Simulation summary

[r2SCAN+rVV10] a-Al2O3 (7.2 F/nm²), I atom (bonded to Si) of intact adsorbed SiH2I2, areal coverage of 0.90 per square nanometer (remark: one small patch, and a learned potential made the glass; the surface is metastable, as it has a lower form): I–Si bond length = 2.42 Å, vertical offset Δz from the highest non-H atom of the pre-adsorption surface = 1.0 Å
[r2SCAN+rVV10] pristine CoSi2(111) terminated by a complete Si–Co–Si triple layer, I atom (bonded to Si and Co of the surface; one of 2 alike) of reacted SiI4 (split into I2Si (on Co and Si) and 2 × I (on Co and Si)), areal coverage of 0.91 per square nanometer (remark: other products may be lower): d(I–Si_surf) = 2.63 Å, d(I–Co_surf) = 2.67 Å, vertical offset Δz from the highest non-H atom of the pre-adsorption surface = 2.1 Å